DFT results

Q: What does ωB97M-V/SMD//B3LYP-D4 give for the aqueous cleavage of the Si-O bond of Si(OH)2-O in the ring Si(OH)2O(Si(OH)2O)3 (a cluster model of SiO2) by HF (3 further explicit waters, etchant at 1 mol/L, associative path) (remark: this method missed its lab check)?
A: The electronic energy change from the isolated reactants to intermediate 3 (adduct) is -46.4 kJ mol⁻¹, the electronic energy ΔE of transition state 4 (Si–O bond rupture) referenced to the free reactants is -43.8 kJ mol⁻¹ and the E_el(product complex) − E_el(separated reactants) is -74.1 kJ mol⁻¹.